r2SCAN meta-GGA predicts that HgZn4Te4S (I-4) has a volume of 28 Å³ per atom.

r2SCAN meta-GGA predicts that InAl3As2Sb2 (R3m) has a lowest optical phonon at the zone centre (negative if imaginary) of 42.35 cm⁻¹.